DFT results

compound; symmetry; system; theory; result
cubic CsAg; Pm-3m; -; r2SCAN+rVV10; net spin moment 0.00 μ_B/atom
orthorhombic CaNiAs2 (131); Cmcm; NSP calculation; r2SCAN; surface energy σ 0.68 J/m²
orthorhombic MoFe3B4; Pmmn; -; r2SCAN; "modulus of elasticity in shear 173 GPa; Young modulus 420 GPa"
monoclinic GdCu8Cd3Ge4AsTe4Se11; Pm; -; r2SCAN+rVV10; ΔHf -0.39 eV per atom